DFT results

When cubic MgYAuPb (No. 216) is calculated with PBE, the atomic volume is 23.7 Å3/atom.
We ran PW91 on LuBi2 (Cmce) and found that its atomic volume is 30.1 Å3/atom.
We ran MACE-MPA-0 (machine-learned potential) on A-site-ordered spinel CuGaCr₄S₈ (+2% [111] uniaxial strain) and found that its elastic strain energy is 2.501 meV atom⁻¹ and its uniaxial stress (tension positive) is 2.274 GPa.
We ran LDA on Sn2HfGeSi2N8 (Pm) (remark: doubtful) and found that its hole effective mass (harmonic mean over directions) is 1.344 mₑ.